Computed values

With DFT (PBEsol), we obtain for the band of the antisymmetric Si-O stretch of O bonded to two Si (one mode per cell) at the reacting site after the step O-H* + SiMe3(OEt) → O-SiMe2(OEt)* + CH4 on Q³ α-cristobalite SiO2(101) surface (4.9 SiOH nm⁻²) (1.6 nm² cell) (remark: not checked against measurements; the product may have lower forms) an IR band intensity per simulation cell (electric field along the surface normal) of 310 km/mol.